DFT results

* Co3Ni4B3 (space group P63mc): DFT (PBEsol) average volume per atom 8.8 Å³ per atom
* ZnScGaZrN4 (space group R3m): DFT (r2SCAN) enthalpy of formation -1.27 eV atom⁻¹
* CuAgGe (space group Pnma): DFT (r2SCAN) net magnetic moment μ 0.00 μ_B/atom
* Os2TaIn (space group Fm-3m): DFT (r2SCAN) enthalpy of formation -0.15 eV atom⁻¹
* Cs2AgScF6 (space group Fm-3m): AFQMC on the volume (with the RPA's size correction and r2SCAN's curve) bulk modulus K calculated with AFQMC 51 GPa, AFQMC equilibrium volume 17.78 Å³ per atom
* LiCuMgCrO4 (space group P2/m): r2SCAN+U volumetric mass density 4.79 g cm⁻³, energy above the lowest-energy combination of other phases 49 meV/atom
* praseodymium(III) hydride (space group P213): DFT (r2SCAN) average volume per atom 10.5 Å³ per atom
* Ag2TeO2 (space group R-3m): r2SCAN+rVV10 average volume per atom 19.1 Å³ per atom